Calculated properties

DFT-r2SCAN run on TbSF (space group P4/nmm) finished: α_e = 1.40, polaron binding energy E_pol (electron) = 62 meV, electron effective mass including polaronic renormalisation = 0.50 m₀, Fröhlich α (holes) = 1.92, polaron binding energy E_p (holes) = 86 meV, polaron-renormalized hole effective mass = 1.1 m₀